HSE06 hybrid DFT run on alpha-As₂Se₃, Pt_As center, 4e Wyckoff site, 3 Se neighbours, mean distance 2.42 Å finished: d_min(Pt–Se), q = +1 = 2.44 Å, Pt off-site displacement, q = +1 = 0.59 Å, d_min(Pt–Se), q = 0 = 2.44 Å, Pt off-site displacement, q = 0 = 0.54 Å, d_min(Pt–Se), q = -1 = 2.43 Å, Pt off-site displacement, q = -1 = 0.54 Å